Computed values

Co2NiRhAg4Cu8 [P4mm]
functional: r2SCAN
remark: doubtful: it includes the strain energy of another functional's geometry
ΔH_mix relative to CoNiAg2Cu4 (P4/nmm) and CoRhAg2Cu4 (P4/nmm): 2.396 meV per atom